First-principles data

## Ga-Zn-O in the amorphous phase (Ga:Zn at. ratio 5:1), O atom (of a hydroxyl; neighbours Ga at 1.93 Å (which has 4 O), Zn at 2.18 Å (3 O), Ga at 2.23 Å (5 O); H at 1.008 Å; 1.01 Å from the defect) at interstitial H (charge -1; as a hydroxyl; nearest metals Ga at 2.4 Å, Ga at 2.6 Å, Zn at 2.6 Å, Ga at 2.7 Å and Zn at 2.9 Å)
DFT-r2SCAN results
remark: not checked against measurements; a learned potential made the glass; metals trap two of the electrons; includes a lasting rearrangement of the glass; without the cell's charged background, about 0.2 eV higher per unit of positive charge; with the core hole its sign may differ
initial-state O 1s binding energy relative to the average for oxygen in the defect-free film: 1.24 eV
initial-state oxygen 1s core-electron binding energy minus that of the same atom without the defect: 1.18 eV